Simulation summary

Q: What does r2SCAN+rVV10 give for an isolated slab with 3 metal-atom layers built from bulk ferroelectric Pca21 ZrO2 in the (001) orientation (polar axis along c, clean surfaces) (remark: not checked against measurements; it may have no barrier to the lower form; only metastable; the k-mesh can miss a band edge)?
A: The IP of the P+ surface is 5.03 eV, the ionization energy of the negative polar surface is 7.28 eV, the electron affinity (positive polarization face) is 2.30 eV, the electron affinity (EA) on the face with negative polarisation charge is 4.55 eV and the theoretical E_g (counting any surface states) is 2.73 eV.

Q: What does one-shot HSE06 on r2SCAN+rVV10 orbitals and geometries give for an m-Hf0.5Zr0.5O2 (-111) slab in vacuum (P21/c, 6 cation layers) (Hf and Zr in alternating planes, unpassivated surfaces, 2 Nd replacing Hf and 1 O vacancy per 44-Å² cell, dopants centrally placed) (remark: not checked against measurements; the k-mesh can miss a band edge; 4f levels left out)?
A: The IE (higher-E_vac face) is 7.56 eV, the lower of the two faces' vacuum levels minus the valence band edge energy is 7.18 eV, the EA (higher-vacuum-level surface) is 2.91 eV, the χ (surface with lower E_vac) is 2.53 eV and the theoretical E_g (counting any surface states) is 4.65 eV.

Task: estimate the r2SCAN+rVV10 result for a vacuum-separated Hf0.5Zr0.5O2 (101) slab containing 3 cation planes and constructed from the tetragonal structure (space group P42/nmc) (indexed with a = 3.6 Å, b = 3.6 Å, c = 5.2 Å, Hf and Zr on alternating planes, each surface with 4 × (2 F in place of one O) per 45 Å²) (remark: the same calculation in HSE06 missed its lab check; it may have no barrier to the lower form; only metastable; the k-mesh can miss a band edge).
Answer: bulk-referenced IP of the surface with the higher vacuum energy 10.47 eV and E_vac − E_VBM(bulk) on the side with the lower vacuum level 10.41 eV

Task: estimate the r2SCAN+rVV10 result for a free-standing (0001) film of 6 cation layers cut from hexagonal (P-3m1) La2O3 (indexed on a 3.9 × 3.9 × 6.1 Å cell, 2×2 cell, bare, doped with 1 Hf for La and 1 N for O per 53 Å² cell, dopants in the second cation layer) (remark: not checked against measurements; the k-mesh can miss a band edge).
Answer: ionization energy (IE) on the side nearer the dopant atoms 4.76 eV, VBM depth below the far-side vacuum level 4.62 eV, depth of the conduction band minimum below the vacuum level of the face near the dopants 1.57 eV, surface electron affinity on the side of the slab furthest from the dopant atoms 1.42 eV and theoretical E_g (counting any surface states) 3.20 eV

Task: estimate the r2SCAN+rVV10 result for a free-standing (010) film of 6 cation layers cut from polar orthorhombic (Pca21) ZrO2 (polar axis c, 2×1 cell, bare, doped with 1 Sr for Zr and 1 O vacancy per 54 Å² cell, dopants in the second cation layer) (remark: not checked against measurements; the k-mesh can miss a band edge).
Answer: ionization energy (IE) on the side nearer the dopant atoms 7.23 eV, VBM depth below the far-side vacuum level 8.04 eV, depth of the conduction band minimum below the vacuum level of the face near the dopants 3.24 eV, surface electron affinity on the side of the slab furthest from the dopant atoms 4.05 eV and theoretical E_g (counting any surface states) 3.99 eV

Task: estimate the one-shot HSE06 on r2SCAN+rVV10 orbitals and geometries result for an isolated slab with 6 metal-atom layers built from bulk ferroelectric Pca21 ZrO2 in the (001) orientation (polar along c, 1×2 in-plane supercell, 2 ion pairs adsorbed (OH⁻ on the positive side, H⁺ on the negative side), 2 substitutional neodymium on zirconium sites and 1 oxygen vacancy per 53 Å² supercell, dopants in the cation plane nearest the negative polar surface) (remark: not checked against measurements; sensitive to the arrangement of H; the k-mesh can miss a band edge; 4f levels left out).
Answer: IP of the P+ surface 7.46 eV, ionization energy of the negative polar surface 6.72 eV, electron affinity (positive polarization face) 2.21 eV, electron affinity (EA) on the face with negative polarisation charge 1.47 eV and theoretical E_g (counting any surface states) 5.25 eV

Q: What does one-shot HSE06 on r2SCAN+rVV10 orbitals and geometries give for an m-Hf0.5Zr0.5O2 (111) slab in vacuum (P21/c, 6 cation layers) (Hf and Zr in alternate planes, bare, doped with 1 Si for Hf per 49 Å² cell, dopants in the second cation layer) (remark: not checked against measurements; the k-mesh can miss a band edge)?
A: The ionization energy (IE) on the side nearer the dopant atoms is 7.62 eV, the VBM depth below the far-side vacuum level is 7.65 eV, the depth of the conduction band minimum below the vacuum level of the face near the dopants is 2.33 eV, the surface electron affinity on the side of the slab furthest from the dopant atoms is 2.35 eV and the theoretical E_g (counting any surface states) is 5.30 eV.

Task: estimate the one-shot HSE06 on r2SCAN+rVV10 orbitals and geometries result for a vacuum-separated ZrO2 (101) slab containing 6 cation planes and constructed from the tetragonal structure (space group P42/nmc) (indices based on a 3.6 × 3.6 × 5.2 Å cell, 2 H2O uptake on each face, 2 Y on the Zr sublattice with 1 O vacancy per 45 Å² cell, dopants in the innermost layers) (remark: not checked against measurements; sensitive to the arrangement of H; the k-mesh can miss a band edge).
Answer: IE (higher-E_vac face) 7.69 eV, lower of the two faces' vacuum levels minus the valence band edge energy 7.30 eV, EA (higher-vacuum-level surface) 2.18 eV, χ (surface with lower E_vac) 1.79 eV and theoretical E_g (counting any surface states) 5.51 eV